Calculated properties

crystal	symmetry	case	method	result
Mn3N4	Pnma	(201) surface	r²SCAN	surface energy per unit area 1.9 J/m²
ScIn2GaO6	R3	(0001) surface	r²SCAN	surface energy per unit area 1.3 J/m²
FeNiSi4	P4/mmm	-	r²SCAN	theoretical density 4.93 g cm⁻³; decomposition energy (negative if stable) 29 meV atom⁻¹; cohesive energy 4.95 eV/atom; density of states at the Fermi level 0.34 per eV per atom
BaLaTh2Sb3Te	P4/mmm	-	r²SCAN	net spin moment 0.0 Bohr magnetons per atom
TaNi12Ge3	P4/mmm	-	r²SCAN	ΔEf -0.2 eV/atom
ZrTe2	P-3c1	-	r²SCAN+D4	sliding barrier ΔE_slide 0.24 meV/Å²; interlayer sliding barrier (at the harder gap if there are two) 0.24 meV/Å²
ordered Zn2Ge0.75Si0.25O4	P2	-	evGW0 from r²SCAN	Eg^dir (evGW₀) 4.84 eV
Ti36Si17BiN18	P-6m2	-	r²SCAN	ΔEf -1.3 eV/atom